Computed values

DFT (r2SCAN) run on Cs2UO2Cl4 (dicesium uranyl tetrachloride) in C2/m, +2.25% biaxial strain in the (001) plane, other dimensions held finished: mean distance to the nearest neighbour = 2.528 Å, shortest distance from U to its first shell of neighbours = 1.780 Å, longest distance from U to its first shell of neighbours = 1.780 Å